DFT results

- FeCo2Al (space group Fm-3m): WC calculated electronic band gap 0.00 eV
- SnSeS (space group Pc), 2 + 2 superlattice: hybrid DFT (HSE06) crystal density 4.012 g/cc, avg. NN distance r_NN 2.448 angstrom, cell parameter a 6.657 angstrom, unit-cell parameter b 8.693 angstrom, c 6.640 angstrom, β angle of the conventional unit cell 98.15 degrees